Simulation summary

With rev-vdW-DF2, we obtain for iPrOH adsorbed on bare Ir(111) (coverage 0.98 per nm², intact) a shortest adsorbate–surface O–Ir distance of 2.26 Å.